[PBEsol] CaC6 (P63/mmc, hexagonal): elastic constant C33 = 128.9 GPa, elastic constant C44 = 19.94 GPa, Poisson's ratio (Hill average) = 0.235
[PBEsol] HfZr2Ru3 (P-3m1): elastic constant C33 = 299.1 GPa, elastic constant C44 = 105.2 GPa, Poisson's ratio (Hill average) = 0.308, longitudinal speed of sound in a polycrystal = 5.418 km/s, transverse speed of sound in a polycrystal = 2.856 km/s, elastic Debye temperature = 371.5 K
[PBEsol] Ti3Cu4Ge2 (P-62m, hexagonal): elastic constant C33 = 221.3 GPa, elastic constant C44 = 101.9 GPa, Poisson's ratio (Hill average) = 0.281, longitudinal speed of sound in a polycrystal = 5.995 km/s, transverse speed of sound in a polycrystal = 3.306 km/s, elastic Debye temperature = 457.8 K
[PBEsol] Y8As3Te4S (R-3m, rhombohedral): elastic constant C33 = 117.8 GPa, elastic constant C44 = 63.43 GPa, Poisson's ratio (Hill average) = 0.249
[PBEsol] LaIrAl (P-62m, hexagonal): elastic constant C33 = 179.1 GPa, elastic constant C44 = 48.43 GPa, Poisson's ratio (Hill average) = 0.355, longitudinal speed of sound in a polycrystal = 4.043 km/s, transverse speed of sound in a polycrystal = 1.919 km/s, elastic Debye temperature = 235.6 K
[PBEsol] Zr6Al2P (P-62m, hexagonal): elastic constant C33 = 171.0 GPa, elastic constant C44 = 61.41 GPa, Poisson's ratio (Hill average) = 0.292, longitudinal speed of sound in a polycrystal = 5.781 km/s, transverse speed of sound in a polycrystal = 3.134 km/s, elastic Debye temperature = 384.5 K
[rev-vdW-DF2] Nb2CSe2 (R-3m, rhombohedral): elastic constant C33 = 52.96 GPa, elastic constant C44 = 10.43 GPa, Poisson's ratio (Hill average) = 0.258
[r²SCAN] Rb5CuSb2 (R-3m): elastic constant C33 = 40.65 GPa, elastic constant C44 = 1.92 GPa, Poisson's ratio (Hill average) = 0.352, longitudinal speed of sound in a polycrystal = 2.421 km/s, transverse speed of sound in a polycrystal = 1.156 km/s, elastic Debye temperature = 113.1 K
[PBEsol] TiW2CrN2 (P4mm): elastic constant C33 = 567.4 GPa, elastic constant C44 = 148.8 GPa, Poisson's ratio (Hill average) = 0.269, longitudinal speed of sound in a polycrystal = 6.739 km/s, transverse speed of sound in a polycrystal = 3.791 km/s, elastic Debye temperature = 565.4 K
[HSE06] La4PS3 (I4/mmm, tetragonal): elastic constant C33 = 201.4 GPa, elastic constant C44 = 31.78 GPa, Poisson's ratio (Hill average) = 0.259, longitudinal speed of sound in a polycrystal = 5.207 km/s, transverse speed of sound in a polycrystal = 2.971 km/s, elastic Debye temperature = 332.9 K
[PBEsol] Ca2Ag (I4/mcm, tetragonal): elastic constant C33 = 43.88 GPa, elastic constant C44 = 12.60 GPa, Poisson's ratio (Hill average) = 0.313, longitudinal speed of sound in a polycrystal = 3.772 km/s, transverse speed of sound in a polycrystal = 1.966 km/s, elastic Debye temperature = 211.4 K
[PBEsol] Ba2Pd6GaAl (R-3, rhombohedral): elastic constant C33 = 115.0 GPa, elastic constant C44 = 12.72 GPa, Poisson's ratio (Hill average) = 0.370, longitudinal speed of sound in a polycrystal = 3.642 km/s, transverse speed of sound in a polycrystal = 1.654 km/s, elastic Debye temperature = 201.9 K
[PBEsol] Ba2CrO3F (P4/nmm): elastic constant C33 = 116.7 GPa, elastic constant C44 = 32.39 GPa, largest spin moment on one atom = 2.348 μB, Poisson's ratio (Hill average) = 0.298, longitudinal speed of sound in a polycrystal = 5.041 km/s, transverse speed of sound in a polycrystal = 2.706 km/s
[PBEsol] NbIr5Ga4 (P4/mmm, tetragonal): elastic constant C33 = 304.3 GPa, elastic constant C44 = 106.3 GPa, Poisson's ratio (Hill average) = 0.335, longitudinal speed of sound in a polycrystal = 4.922 km/s, transverse speed of sound in a polycrystal = 2.451 km/s, elastic Debye temperature = 339.0 K
[r²SCAN] ScCoGe (P-62m, hexagonal): elastic constant C33 = 226.5 GPa, elastic constant C44 = 101.5 GPa, Poisson's ratio (Hill average) = 0.254, longitudinal speed of sound in a polycrystal = 6.234 km/s, transverse speed of sound in a polycrystal = 3.581 km/s, elastic Debye temperature = 479.6 K
[PBEsol] Ba2Au3 (R-3m, rhombohedral): elastic constant C33 = 37.66 GPa, elastic constant C44 = 20.80 GPa, Poisson's ratio (Hill average) = 0.338, longitudinal speed of sound in a polycrystal = 2.519 km/s, transverse speed of sound in a polycrystal = 1.248 km/s, elastic Debye temperature = 133.6 K